First-principles data

tetragonal BaSrCa₂Se₈ (P422)
functional: hybrid DFT (HSE06)
remark: doubtful: two programs disagree under PBEsol
electron effective mass: 0.41 m₀